First-principles data

Formula  Symmetry  Functional  Formation energy [eV/atom]
orthorhombic Al2HoPt  Cmcm  DFT-r2SCAN  -1.1